Simulation summary

Compound; Space group; Functional; First-shell ⟨d⟩ at the Al site [angstrom]
Al3BN2As2; Cm; r²SCAN; 1.971